Calculated properties

Q: What does r2SCAN give for intermetallic Sc4PdZn2Ga (space group R-3m)?
A: The magnitude of the Zn quadrupole coupling constant is 1.85 MHz, the highest Zn NQR frequency is 0.555 MHz, the EFG tensor eigenvalue V_zz for Ga is -1.03 ×10²¹ V/m², the gallium electric field gradient (EFG) asymmetry parameter is 0.00, the magnitude of the Ga quadrupole coupling constant is 4.26 MHz and the highest Ga NQR frequency is 2.13 MHz.

Task: estimate the r2SCAN result for intermetallic CaCu2In (space group Pmma).
Answer: magnitude of the In quadrupole coupling constant 70.5 MHz and highest In NQR frequency 11.6 MHz

Q: What does r2SCAN give for intermetallic MoCr2Rh5 (space group I4/mmm)?
A: The magnitude of the Cr quadrupole coupling constant is 2.44 MHz and the highest Cr NQR frequency is 1.22 MHz.

Task: estimate the r2SCAN result for intermetallic Ta2IrPd (space group P4/mmm).
Answer: magnitude of the Pd quadrupole coupling constant 65.2 MHz and highest Pd NQR frequency 19.6 MHz

Q: What does r2SCAN+rVV10 give for ZrVS4 (space group C2/m)?
A: The magnitude of the V quadrupole coupling constant is 3.87 MHz and the highest V NQR frequency is 0.823 MHz.

Q: What does r2SCAN give for Co2Ca2GeC (space group Immm)?
A: The magnitude of the Co quadrupole coupling constant is 34.7 MHz, the highest Co NQR frequency is 7.09 MHz, the EFG tensor eigenvalue V_zz for Ge is -15.0 ×10²¹ V/m², the germanium electric field gradient (EFG) asymmetry parameter is 0.83, the magnitude of the Ge quadrupole coupling constant is 70.9 MHz and the highest Ge NQR frequency is 11.1 MHz.

Task: estimate the r2SCAN+U result for zinc nickel oxide (ZnNi2O4) (space group I41/a).
Answer: magnitude of the Ni quadrupole coupling constant 19.8 MHz, highest Ni NQR frequency 9.96 MHz, EFG tensor eigenvalue V_zz for O -5.66 ×10²¹ V/m², oxygen electric field gradient (EFG) asymmetry parameter 0.30, magnitude of the O quadrupole coupling constant 3.51 MHz and highest O NQR frequency 1.03 MHz

Task: estimate the r2SCAN result for erbium beryllium chromium sulfide (Er3BeCrS7) (space group P63).
Answer: magnitude of the Cr quadrupole coupling constant 3.97 MHz and highest Cr NQR frequency 1.98 MHz

Task: estimate the r2SCAN result for calcium silver indium sulfide (CaAg2InS4) (space group I-42m).
Answer: magnitude of the S quadrupole coupling constant 17.4 MHz and highest S NQR frequency 8.82 MHz

Task: estimate the r2SCAN result for intermetallic TiNiIrGa (space group I-4m2).
Answer: magnitude of the Ni quadrupole coupling constant 17.9 MHz, highest Ni NQR frequency 8.95 MHz, EFG tensor eigenvalue V_zz for Ga 2.19 ×10²¹ V/m², gallium electric field gradient (EFG) asymmetry parameter 0.00, magnitude of the Ga quadrupole coupling constant 9.06 MHz and highest Ga NQR frequency 4.53 MHz

Q: What does r2SCAN give for Ca2NiRuGe2 (space group P-4m2)?
A: The magnitude of the Ni quadrupole coupling constant is 4.28 MHz, the highest Ni NQR frequency is 2.14 MHz, the EFG tensor eigenvalue V_zz for Ru is -2.08 ×10²¹ V/m², the ruthenium electric field gradient (EFG) asymmetry parameter is 0.00, the magnitude of the Ru quadrupole coupling constant is 23.2 MHz and the highest Ru NQR frequency is 6.95 MHz.

Task: estimate the r2SCAN result for Li2CuAsO7C (space group P21/m).
Answer: magnitude of the As quadrupole coupling constant 36.3 MHz and highest As NQR frequency 18.2 MHz

Q: What does r2SCAN give for Ag3NbI2F6 (space group C2/m)?
A: The magnitude of the I quadrupole coupling constant is 347 MHz and the highest I NQR frequency is 96.4 MHz.

Task: estimate the r2SCAN+U result for Bi2CoRuO8 (space group Cmmm).
Answer: magnitude of the Co quadrupole coupling constant 94.8 MHz, highest Co NQR frequency 19.1 MHz, EFG tensor eigenvalue V_zz for Ru 8.53 ×10²¹ V/m², ruthenium electric field gradient (EFG) asymmetry parameter 0.80, magnitude of the Ru quadrupole coupling constant 94.9 MHz and highest Ru NQR frequency 25.9 MHz

Q: What does r2SCAN give for intermetallic La2MgAu4Sn (space group P-3m1)?
A: The magnitude of the Mg quadrupole coupling constant is 14.7 MHz, the highest Mg NQR frequency is 4.40 MHz, the EFG tensor eigenvalue V_zz for Sn is -9.22 ×10²¹ V/m² and the tin electric field gradient (EFG) asymmetry parameter is 0.00.

Task: estimate the r2SCAN result for cesium sodium scandium fluoride (Cs2NaSc3F12) (space group R-3m).
Answer: magnitude of the Na quadrupole coupling constant 2.00 MHz, highest Na NQR frequency 1.00 MHz, EFG tensor eigenvalue V_zz for Sc -4.88 ×10²¹ V/m², scandium electric field gradient (EFG) asymmetry parameter 0.24, magnitude of the Sc quadrupole coupling constant 26.0 MHz and highest Sc NQR frequency 5.53 MHz

Q: What does r2SCAN+rVV10 give for cesium silver indium bromide (CsAg2InBr6) (space group R3)?
A: The magnitude of the In quadrupole coupling constant is 18.5 MHz and the highest In NQR frequency is 3.08 MHz.

Q: What does r2SCAN give for GaAlS3 (space group Pnma)?
A: The magnitude of the Al quadrupole coupling constant is 2.19 MHz and the highest Al NQR frequency is 0.623 MHz.

Task: estimate the r2SCAN result for intermetallic CuAl (space group P4/mmm).
Answer: magnitude of the Al quadrupole coupling constant 1.30 MHz and highest Al NQR frequency 0.390 MHz

Q: What does r2SCAN give for InNaSi2O6 (space group C2/c)?
A: The magnitude of the In quadrupole coupling constant is 39.1 MHz, the highest In NQR frequency is 6.46 MHz, the EFG tensor eigenvalue V_zz for Si is -3.28 ×10²¹ V/m² and the silicon electric field gradient (EFG) asymmetry parameter is 0.09.

Task: estimate the r2SCAN+rVV10 result for rubidium indium aluminum selenide (Rb2InAlSe4) (space group Fddd).
Answer: magnitude of the In quadrupole coupling constant 69.0 MHz, highest In NQR frequency 10.9 MHz, EFG tensor eigenvalue V_zz for Al -0.084 ×10²¹ V/m², aluminum electric field gradient (EFG) asymmetry parameter 0.13, magnitude of the Al quadrupole coupling constant 0.298 MHz and highest Al NQR frequency 0.089 MHz

Task: estimate the r2SCAN+U result for potassium chromium tungsten oxide (KCrW2O8) (space group P-3m1).
Answer: magnitude of the Cr quadrupole coupling constant 1.00 MHz, highest Cr NQR frequency 0.504 MHz, EFG tensor eigenvalue V_zz for W 3.02 ×10²¹ V/m² and tungsten electric field gradient (EFG) asymmetry parameter 0.03

Task: estimate the r2SCAN result for scandium zirconium iron germanide (ScZr2Fe4Ge4) (space group Immm).
Answer: magnitude of the Zr quadrupole coupling constant 22.8 MHz, highest Zr NQR frequency 6.81 MHz, EFG tensor eigenvalue V_zz for Fe -4.27 ×10²¹ V/m² and iron electric field gradient (EFG) asymmetry parameter 0.06

Task: estimate the r2SCAN result for niobium nickel arsenide (Nb6NiAs2) (space group P-62m).
Answer: magnitude of the As quadrupole coupling constant 11.6 MHz and highest As NQR frequency 5.80 MHz

Q: What does r2SCAN give for barium tantalum niobium oxide (BaTa2Nb2O6) (space group P4/mmm)?
A: The magnitude of the Ta quadrupole coupling constant is 1732 MHz, the highest Ta NQR frequency is 371 MHz, the EFG tensor eigenvalue V_zz for Nb is -17.7 ×10²¹ V/m², the niobium electric field gradient (EFG) asymmetry parameter is 0.08, the magnitude of the Nb quadrupole coupling constant is 137 MHz and the highest Nb NQR frequency is 22.8 MHz.

Q: What does r2SCAN give for NaLa2TaO6 (space group P21/c)?
A: The magnitude of the La quadrupole coupling constant is 66.6 MHz, the highest La NQR frequency is 13.9 MHz, the EFG tensor eigenvalue V_zz for Ta is -5.91 ×10²¹ V/m², the tantalum electric field gradient (EFG) asymmetry parameter is 0.99, the magnitude of the Ta quadrupole coupling constant is 453 MHz and the highest Ta NQR frequency is 86.9 MHz.

Q: What does r2SCAN give for intermetallic Ca2Pt2Zn (space group C2/c)?
A: The magnitude of the Zn quadrupole coupling constant is 23.3 MHz and the highest Zn NQR frequency is 6.80 MHz.

Task: estimate the r2SCAN+rVV10 result for GeN2H4F2 (space group C2/m).
Answer: magnitude of the N quadrupole coupling constant 1.23 MHz, highest N NQR frequency 1.22 MHz, EFG tensor eigenvalue V_zz for F 12.3 ×10²¹ V/m² and fluorine electric field gradient (EFG) asymmetry parameter 0.02

Q: What does r2SCAN give for intermetallic BaMg2Tl2 (space group I4/mmm)?
A: The magnitude of the Mg quadrupole coupling constant is 0.828 MHz, the highest Mg NQR frequency is 0.248 MHz, the EFG tensor eigenvalue V_zz for Tl is 14.5 ×10²¹ V/m² and the thallium electric field gradient (EFG) asymmetry parameter is 0.00.

Task: estimate the r2SCAN result for CuCa2O2Br (space group R-3m).
Answer: magnitude of the Cu quadrupole coupling constant 52.5 MHz, highest Cu NQR frequency 26.3 MHz, EFG tensor eigenvalue V_zz for O 5.21 ×10²¹ V/m², oxygen electric field gradient (EFG) asymmetry parameter 0.00, magnitude of the O quadrupole coupling constant 3.23 MHz and highest O NQR frequency 0.968 MHz

Q: What does r2SCAN give for Hf2Ga2Al3 (space group C2/m)?
A: The magnitude of the Ga quadrupole coupling constant is 10.6 MHz and the highest Ga NQR frequency is 5.63 MHz.

Q: What does r2SCAN give for intermetallic La2Ni2Rh (space group Immm)?
A: The magnitude of the Ni quadrupole coupling constant is 24.6 MHz, the highest Ni NQR frequency is 12.3 MHz, the EFG tensor eigenvalue V_zz for Rh is -14.3 ×10²¹ V/m² and the rhodium electric field gradient (EFG) asymmetry parameter is 0.23.